Simulation summary

TaSi2C3 (11-20) surface [P3m1, No. 156], film 9.5 angstroms in thickness; GGA-PBEsol; ⟨dNN⟩: 1.878 Å; film thickness t from the outermost nuclear positions: 8.187 Å; smallest interatomic separation: 1.782 Å
K2HgO2 (100) surface [I4/mmm, No. 139], film 5.8 angstroms in thickness; GGA-PBEsol; ⟨dNN⟩: 2.163 Å; film thickness t from the outermost nuclear positions: 3.980 Å; smallest interatomic separation: 1.975 Å
L21 MnAu2Al (110) surface, film 4.5 angstroms in thickness; GGA-PBE; ⟨dNN⟩: 2.739 Å; film thickness t from the outermost nuclear positions: 2.413 Å; smallest interatomic separation: 2.717 Å
Pd (palladium), (10-10) slab, roughly 9 Å in thickness, outermost Pd sites occupied by Co; GGA-PBEsol; ⟨dNN⟩: 2.509 Å; thickness d from the bottommost to the topmost atom: 6.607 Å; distance from a substituent to the closest unsubstituted atom of the slab: 2.509 Å
γ-TaNO (001) surface, film 19.3 angstroms in thickness; GGA-PBE; ⟨dNN⟩: 1.951 Å; film thickness t from the outermost nuclear positions: 17.62 Å; smallest interatomic separation: 1.883 Å
β-Sn [I41/amd], (110) surface, 6.3 Å film; GGA-PBE; ⟨dNN⟩: 3.014 Å; film thickness t from the outermost nuclear positions: 4.033 Å; smallest interatomic separation: 3.014 Å
TaNb3V2C6 (100) surface [C2/m, No. 12], film 13.8 angstroms in thickness; GGA-PBEsol; ⟨dNN⟩: 2.105 Å; film thickness t from the outermost nuclear positions: 12.35 Å; smallest interatomic separation: 1.962 Å
LuZrSb (100) surface [I4/mmm, No. 139], film 6.4 angstroms in thickness; GGA-PBE; ⟨dNN⟩: 3.039 Å; film thickness t from the outermost nuclear positions: 4.373 Å; smallest interatomic separation: 2.977 Å
ordered In0.8Al0.2As (11-20) surface [R3m, No. 160], film 6.5 angstroms in thickness; GGA-PBE; ⟨dNN⟩: 2.607 Å; film thickness t from the outermost nuclear positions: 4.914 Å; smallest interatomic separation: 2.447 Å
ordered Mg0.5Zn0.5O (10-10) surface [R-3m, No. 166], film 5.3 angstroms in thickness; GGA-PBE; ⟨dNN⟩: 1.930 Å; film thickness t from the outermost nuclear positions: 5.820 Å; smallest interatomic separation: 1.772 Å
Rb2LiRhCl6 (10-10) surface [P-3m1, No. 164], film 17.9 angstroms in thickness; GGA-PBEsol; ⟨dNN⟩: 2.557 Å; film thickness t from the outermost nuclear positions: 15.84 Å; smallest interatomic separation: 2.342 Å
NaCuO2 (sodium cuprate(III)) [C2/m, No. 12], (010) facet, film 6.9 angstroms in thickness; GGA-PBE; ⟨dNN⟩: 1.863 Å; film thickness t from the outermost nuclear positions: 6.106 Å; smallest interatomic separation: 1.427 Å
Cu2GaAlO4 (11-20) surface [P-3m1, No. 164], film 4.4 angstroms in thickness; GGA-PBE; ⟨dNN⟩: 1.832 Å; film thickness t from the outermost nuclear positions: 3.121 Å; smallest interatomic separation: 1.768 Å
h-MgO [P63/mmc], (11-20) surface, 8.8 Å film; GGA-PBE; ⟨dNN⟩: 2.002 Å; film thickness t from the outermost nuclear positions: 7.042 Å; smallest interatomic separation: 1.981 Å
TiNiSi4 (11-20) surface [R-3m, No. 166], film 7.3 angstroms in thickness; GGA-PBE; ⟨dNN⟩: 2.349 Å; film thickness t from the outermost nuclear positions: 5.563 Å; smallest interatomic separation: 2.283 Å
RuIr [Pmmn], (001) surface, 14.2 Å film; GGA-PBE; ⟨dNN⟩: 2.650 Å; film thickness t from the outermost nuclear positions: 13.17 Å; smallest interatomic separation: 2.616 Å
Ti4AgCu (110) surface [P4/mmm, No. 123], film 6.2 angstroms in thickness; GGA-PBEsol; ⟨dNN⟩: 2.663 Å; film thickness t from the outermost nuclear positions: 4.011 Å; smallest interatomic separation: 2.550 Å
TaGe2 (tantalum digermanide) [Fddd, No. 70], (001) facet, film 11.1 angstroms in thickness; GGA-PBEsol; ⟨dNN⟩: 2.594 Å; film thickness t from the outermost nuclear positions: 9.318 Å; smallest interatomic separation: 2.536 Å
RhSi (rhodium monosilicide), (010) slab, roughly 9 Å in thickness, outermost Rh sites occupied by Co; GGA-PBE; ⟨dNN⟩: 2.330 Å; thickness d from the bottommost to the topmost atom: 7.419 Å; distance from a substituent to the closest unsubstituted atom of the slab: 2.188 Å
InGaN2 [P3m1], (11-20) surface, 6.6 Å film; LDA; ⟨dNN⟩: 1.922 Å; film thickness t from the outermost nuclear positions: 5.264 Å; smallest interatomic separation: 1.830 Å
ZrGeTe4 [Cmc21], (110) surface, 11.5 Å film; GGA-PBE; ⟨dNN⟩: 2.747 Å; film thickness t from the outermost nuclear positions: 11.44 Å; smallest interatomic separation: 2.582 Å
TiSnO4 [I-4m2], (100) surface, 7.7 Å film; GGA-PBEsol; ⟨dNN⟩: 1.916 Å; film thickness t from the outermost nuclear positions: 6.526 Å; smallest interatomic separation: 1.768 Å
Sr2CuO4 (001) surface [I4/mmm, No. 139], film 12.1 angstroms in thickness; LDA; ⟨dNN⟩: 2.056 Å; film thickness t from the outermost nuclear positions: 9.795 Å; smallest interatomic separation: 1.886 Å
In2CTe (11-20) surface [R3m, No. 160], film 4.0 angstroms in thickness; GGA-PBE; ⟨dNN⟩: 2.312 Å; film thickness t from the outermost nuclear positions: 2.680 Å; smallest interatomic separation: 2.128 Å